Within r²SCAN+D3(BJ), Rh₈Al [I4/mmm] (remark: doubtful: it includes the strain energy of another functional's geometry) is found to have a formation energy of -0.18 eV/atom.
A nanosheet of TaWS₂Se₂ [Cm] (1 layer) was studied in rVV10 (remark: doubtful), where its work function equals 5.85 eV.
Within r2SCAN, the neutral boron vacancy (site 3 of 3) in TiTaB₃ [Cmcm] (50-atom cell, from the pure elements) is found to have a formation energy of 3.06 eV.
A sodium dopant on a calcium site in Ba₃Sr₃Ca [P6₃/m] (25% Na) was studied in r²SCAN+rVV10+SOC, where its density of states within about 0.4 eV of the Fermi level equals 1.439 states/eV per atom.
Within SevenNet-l3i5 (machine-learned potential), a neutral Zn-on-Ru antisite in Sc4RuZn [P4/mmm] (24-atom cell, from the pure elements) is found to have a formation energy of 0.83 eV.
Within HSE06, a chlorine dopant on a sulfur site in Cu₃VS₃Se [R3m] (1 in 12) is found to have a calculated widest gap near the Fermi level of 1.624 eV, a calculated gap between filled and empty levels of 1.624 eV, a net spin moment of the cell of 1 μB and a largest spin moment on one atom of 1.035 μB.
the (100) wurtzite-derived beryllium silicon nitride surface (10.0 Å film) was studied in HSE06, where its ionization potential equals 6.50 eV.
Within HSE06, the (010) Cu₂HfS₃ surface [P2₁/m] (5.5 Å film) is found to have a calculated band gap of 1.15 eV.